Computed values

The (10-10) facet of Ca2SrTe3 (space group #164) (11.8 Å film) was studied in GAM (remark: doubtful: it includes the strain energy of another functional's geometry), where its surface energy per unit area equals 0.77 J/m2.